According to r2SCAN+rVV10, C18H28Br2O2 (space group P-1) has a splitting of the top two valence bands of 0.96 eV.

According to r2SCAN+U+rVV10, KHgCoCl5 (space group C2/c) has an electron effective mass of 0.87 m_e.